{"formula": "ZrNi6Ge6", "sg": "#191", "xc": "r2SCAN", "(ρλ)_max (worst transport axis) [×10⁻¹⁶ Ω m²]": 16.0}
{"formula": "PtAgZn2", "sg": "#47", "xc": "r2SCAN", "(ρλ)_max (worst transport axis) [×10⁻¹⁶ Ω m²]": 11.6}
{"formula": "Y3Pt5", "sg": "#63", "xc": "r2SCAN", "(ρλ)_max (worst transport axis) [×10⁻¹⁶ Ω m²]": 24.5}
{"formula": "YNiGa3Al", "sg": "#63", "xc": "r2SCAN", "(ρλ)_max (worst transport axis) [×10⁻¹⁶ Ω m²]": 30.0}
{"formula": "YMg4Cu", "sg": "#51", "xc": "r2SCAN", "(ρλ)_max (worst transport axis) [×10⁻¹⁶ Ω m²]": 24.3}
{"formula": "La2Ni3PdGe4", "sg": "#115", "xc": "r2SCAN", "(ρλ)_max (worst transport axis) [×10⁻¹⁶ Ω m²]": 25.8}
{"formula": "Ti2PtN", "sg": "#63", "xc": "r2SCAN", "(ρλ)_max (worst transport axis) [×10⁻¹⁶ Ω m²]": 27.7}
{"formula": "Li3CdSi", "sg": "#63", "xc": "r2SCAN", "(ρλ)_max (worst transport axis) [×10⁻¹⁶ Ω m²]": 30.3}
{"formula": "LaNi3Sn2", "sg": "P-62m", "xc": "r2SCAN", "(ρλ)_max (worst transport axis) [×10⁻¹⁶ Ω m²]": 46.1}
{"formula": "LaAgAl2", "sg": "#63", "xc": "r2SCAN", "(ρλ)_max (worst transport axis) [×10⁻¹⁶ Ω m²]": 23.9}
{"formula": "WPdPt14", "sg": "P4/mmm", "xc": "r2SCAN", "(ρλ)_max (worst transport axis) [×10⁻¹⁶ Ω m²]": 9.25}
{"formula": "Dy2Ti3Si4", "sg": "#92", "xc": "r2SCAN", "(ρλ)_max (worst transport axis) [×10⁻¹⁶ Ω m²]": 54.6, "current spin polarization [%]": 7}
{"formula": "SnSb3Te6", "sg": "#8", "xc": "r2SCAN+rVV10", "(ρλ)_max (worst transport axis) [×10⁻¹⁶ Ω m²]": 70.9}
{"formula": "Ba2Ag12Sb7", "sg": "#147", "xc": "r2SCAN", "(ρλ)_max (worst transport axis) [×10⁻¹⁶ Ω m²]": 37.0}
{"formula": "InSnO2", "sg": "#166", "xc": "r2SCAN", "(ρλ)_max (worst transport axis) [×10⁻¹⁶ Ω m²]": 166}
{"formula": "Cu7Ag", "sg": "I4/mmm", "xc": "r2SCAN", "(ρλ)_max (worst transport axis) [×10⁻¹⁶ Ω m²]": 7.41}
{"formula": "Rh2InSi", "sg": "#59", "xc": "r2SCAN", "(ρλ)_max (worst transport axis) [×10⁻¹⁶ Ω m²]": 27.4}
{"formula": "CuAl2-type Cr2B", "xc": "r2SCAN", "(ρλ)_max (worst transport axis) [×10⁻¹⁶ Ω m²]": 13.5}
{"formula": "Zr2MoAl3", "sg": "#166", "xc": "r2SCAN", "(ρλ)_max (worst transport axis) [×10⁻¹⁶ Ω m²]": 20.1, "current spin polarization [%]": 1}
{"formula": "Hf5VSb2", "sg": "#140", "xc": "r2SCAN", "(ρλ)_max (worst transport axis) [×10⁻¹⁶ Ω m²]": 29.6}
{"formula": "Ca6Au5P", "sg": "#71", "xc": "r2SCAN", "(ρλ)_max (worst transport axis) [×10⁻¹⁶ Ω m²]": 34.2}
{"formula": "Y5ScRh6", "sg": "#65", "xc": "r2SCAN", "(ρλ)_max (worst transport axis) [×10⁻¹⁶ Ω m²]": 17.0}
{"formula": "Ni5PdSe12", "sg": "#12", "xc": "r2SCAN+rVV10", "(ρλ)_max (worst transport axis) [×10⁻¹⁶ Ω m²]": 31.1}
{"formula": "Zr2Ru5ZnB2", "sg": "P4/mbm", "xc": "r2SCAN", "(ρλ)_max (worst transport axis) [×10⁻¹⁶ Ω m²]": 17.2}